Computed values

Crystal, Symmetry, Theory, Result
monoclinic Ba2Au2Al, "C2/m, No. 12", r2SCAN meta-GGA, unscreened plasma energy of free electrons 2.54 eV; least unscreened plasma energy over polarisations 1.62 eV; lowest plasmon 8.06 eV; plasmonic quality −ε1/ε2 at 633 nm 0.39; sunlight absorbed by an opaque piece 43 %; daylight through a 10 nm film 37 %
orthorhombic Mn3FeAs2, "Ibam, No. 72", r2SCAN meta-GGA, field gradient Vzz (Fe) -2.33 ×10²¹ V/m²; field gradient's asymmetry (Fe) 0.76; field gradient Vzz (As) -0.64 ×10²¹ V/m²; field gradient's asymmetry (As) 0.55; quadrupole coupling size (As) 4.81 MHz; highest NQR line (As) 2.52 MHz
Y2Si2O7, P21/m, r2SCAN meta-GGA, electron effective mass 0.69 electron masses
hexagonal Zr6CuSe2, "P-62m, No. 189", r2SCAN meta-GGA, mean Bader charge (Zr) 0.84 e; mean Bader charge (Cu) -1.73 e; mean Bader charge (Se) -1.64 e
monoclinic KTlPbSe2, "C2/m, No. 12", r²SCAN shifted to the HSE06 gap+SOC, refractive index at 589 nm (at 25° from a) 3.11; refractive index at 589 nm (along b) 3.70; refractive index at 589 nm (at 54° from c) 3.44
Ca2Pt4GeSi3, P-4m2, r2SCAN meta-GGA, volume 18 Å³ per atom
orthorhombic C6H5ClIN, "P2_12_12_1, No. 19", r²SCAN+SOC, valence spin splitting 7 meV; valence spin splitting coefficient α 0.06 eV Å; conduction spin splitting 4 meV
tetragonal Ta4Pt5Ge5, "I-4, No. 82", r2SCAN meta-GGA, "electrons per atom (filled shells, Ge 4p) 3.0; band centre from the valence band top (filled shells, Ge 4p) -2.93 eV"